A surface Ru atom (bonded to 6 Al and 4 Ru, and to Ti of the adsorbate; level with the adsorbate-free surface's top heavy atom) beside reacted TiBr4 (split into Br3Ti (on Al and Ru) and Br (on Ru)) on bare (110) face of RuAl (θ = 1.00 nm⁻²) was studied in r2SCAN ΔSCF on r2SCAN+rVV10 geometries (remark: its lab check passed, but had no case like this; other products may be lower), where its core-level Ru 3d5/2 binding-energy shift (relative to the substrate's own line) equals 0.50 eV, its initial-state part of the Ru 3d5/2 shift (relative to the substrate's own line) equals 0.23 eV and its final-state (screening) part of the Ru 3d5/2 shift (relative to the substrate's own line) equals 0.27 eV.